Calculated properties

Task: estimate the HISS result for a defect pair of a vacancy on the Ga sublattice and a H interstitial defect in InGaZnO4 (P2/m, no. 10) (cation-ordered cell, M = 1 μB at charge +1, M = 0 μB at charge 0) (remark: one charge is never the lowest (negative U); such barriers missed their lab check, and real ones can be far lower).
Answer: classical thermal barrier for electron capture from the 1D configuration-coordinate model, starting charge state +1 0.03 eV, activation barrier for capture of an electron at charge +1, Marcus model 0.04 eV and Marcus barrier for hole capture in charge state 0 0.02 eV

Task: estimate the rev-vdW-DF2 result for the reaction CNH* → NH* + C* on Mo/Si-terminated tetragonal MoSi2(110).
Answer: C–N distance in the transition state, breaking bond 1.99 Å, imaginary frequency of the transition state (magnitude, rigid slab) 447 1/cm, Bader charge on the adsorbate in the transition state (net) -2.51 e and ΔZPE‡ (forward) -0.08 eV

Q: What does r²SCAN on HSE06 geometries give for substitutional N on the O site in bixbyite In2O3 (charge +3, spin 1, about C1 symmetry, nucleus: In with 5 O at 2.09 to 2.19 Å, 3.43 Å from the atom with the most spin)?
A: The ¹¹⁵In nuclear quadrupole coupling constant is 292 MHz and the net spin within the atom's Voronoi cell is 0.006 electrons.

Task: estimate the r²SCAN+rVV10 result for TiO2 in the rutile structure with Hf occupying 1 of the Ti sites in 8 formula units (commensurately strained (101) thin film on SnO2, film space group P1, in the ideal rutile frame) (remark: this method missed its lab check; for one orientation of the dopants; the cell is polar, so this may be a frozen ferroelectric's response; r2SCAN+rVV10 missed a lab check of how strain shifts anatase's soft mode; undoped rutile TiO2 comes out much too soft).
Answer: soft-mode frequency (E ∥ a) 61 1/cm, soft-mode frequency ωs in the b direction 57 1/cm, soft-mode frequency along the c axis 87 1/cm, ratio of the soft-mode dielectric strength to the ionic permittivity along a 0.27, ratio of the soft-mode dielectric strength to the ionic permittivity along b 0.29 and soft-mode fraction of the ionic dielectric constant along c 0.34

Q: What does PBEsol + Landauer transport give for the fcc Cu Σ9 (221)[1-10] symmetrical tilt grain boundary containing N (interstitial occupancy, solute areal density of 2.61×10¹⁴ cm⁻²) (remark: the same calculation in r2SCAN missed its lab check on pure metals' clean boundaries)?
A: The increase in resistance-area product over the clean boundary is 0.36 fΩ m², the specific resistance (resistance × area) is 0.605 fΩ m², the average electron reflection coefficient is 40.9 % and the Landauer conductance per unit cross-sectional area is 0.6755 ×10¹⁵ S/m².

Q: What does LDA on r²SCAN+rVV10 geometries give for a vacancy of Al at the 180° domain wall on (10-10) in wurtzite AlN (the zigzag inversion boundary IDB*, charge -3, one defect per 93 Å² of wall) (remark: not checked against measurements; uncorrected for its images' field, which can attract the wall)?
A: The domain-wall binding energy of the defect (positive = bound) is 0.653 eV and the absolute energy difference between the two domains is 0.000 eV.

Q: What does LAK on r²SCAN geometries give for a Zn atom (bonded to 5 O at 1.99 to 2.09 Å) in amorphous 10:1:1 indium-gallium-zinc oxide (pristine structure from quench run 4) (remark: such values missed their lab check; a learned potential made the glass)?
A: The ⁶⁷Zn quadrupolar coupling constant C_Q is 20.9 MHz.

Q: What does HISS give for the nitrogen dangling bond (two silicon neighbors) with added hydrogen close to the interface between Si4O5N2 and (001) silicon (at a depth of 3.7 Å in amorphous Si4O5N2 from interface 2) (remark: one site in one model; shallow levels aren't counted; a lower structure may be missing)?
A: The single stable charge state over the full range of EF in the Si gap is 0.00 e.